r2SCAN+rVV10 run on TlAgS (space group P4/nmm) finished: lattice parameter a = 4.143 Å, cell length c = 8.077 Å, volumetric mass density = 8.247 g/cm³, mean distance to the closest neighbouring atom = 2.829 Å, average distance from Ag to its 4 nearest neighbors = 2.673 Å
DFT (PBEsol) run on Ni2RhTa (space group P4/mmm) finished: ρ × λ (directional average) = 36.11 10⁻¹⁶ Ω m², ab-plane ρ × λ = 35.66 10⁻¹⁶ Ω m², ρλ product along [001] = 37.05 10⁻¹⁶ Ω m², ν (Hill average) = 0.289, polycrystalline longitudinal sound velocity = 5.732 km/s, polycrystalline transverse sound velocity = 3.125 km/s
DFT (PBEsol) run on Zn2CuMgSe4 (space group I-42m) finished: Hill-averaged shear modulus GH = 14.36 GPa, Young's modulus (Voigt–Reuss–Hill average) = 39.97 GPa, c11 = 69.99 GPa, c12 = 57.35 GPa, c13 = 56.15 GPa, c33 = 77.14 GPa
r2SCAN meta-GGA run on SnZnZrAg (space group Pmmm) finished: DOS near EF (about ±0.2 eV) = 0.320 states/eV per atom, average electron speed at the Fermi level = 6.835 10⁵ m/s, intraband plasma frequency ωp (isotropic average) = 4.793 eV, ρ × λ (directional average) = 16.11 10⁻¹⁶ Ω m²
SevenNet-l3i5 (machine-learned potential) run on InK5O2S (space group P4/mmm) finished: volume = 29.3 Å³/atom
optB86b-vdW run on Li6TePo2 (space group Immm) (remark: doubtful: it includes the strain energy of another functional's geometry) finished: formation energy per atom = -0.94 eV atom⁻¹
DFT (PBEsol) run on Nb6PtAu (space group Pm-3) finished: polycrystalline longitudinal sound velocity = 5.302 km/s, polycrystalline transverse sound velocity = 2.684 km/s, Debye temperature from elastic constants = 347.9 K
DFT (PBEsol) run on PdTa6Sb (space group Pm-3) finished: frequency of the lowest Γ-point optical mode (negative values denote imaginary frequencies) = 42.18 cm-1
r2SCAN+rVV10 run on NiCoGeSi (space group Pmc21) finished: calculated band gap = 0.00 eV
DFT (PBEsol) run on Zn5HgTe6 (space group C222) finished: frequency of the lowest Γ-point optical mode (negative values denote imaginary frequencies) = 33.60 cm-1
BEEF-vdW run on ZnPtBa2N (space group P4/mmm) finished: DOS near EF (about ±0.2 eV) = 0.772 states/eV per atom
r2SCAN meta-GGA run on HfNb2C3 (space group P-3m1) finished: DOS near EF (about ±0.4 eV) = 0.267 states/eV per atom
r2SCAN meta-GGA run on MgPtPd2 (space group P4/mmm) finished: volume = 15.2 Å³/atom
PET-MAD-S 1.6 (machine-learned potential) run on SrCa3Ga2 (space group P4mm) (remark: without LO-TO splitting) finished: maximum zone-center phonon frequency (no LO-TO splitting) = 176 cm-1
HISS run on Ti3NbC4 (space group Pmmm) finished: DOS near EF (about ±0.2 eV) = 0.166 states/eV per atom
DFT (PBEsol) run on Cd2OTe (space group I-42d), under biaxial strain of -1.5% in the (001) plane finished: DOS near EF (about ±0.2 eV) = 0.121 states/eV per atom, E_strained − E_unstrained = 1.165 meV atom⁻¹, mean in-plane normal stress in the tension-positive convention = -0.550 GPa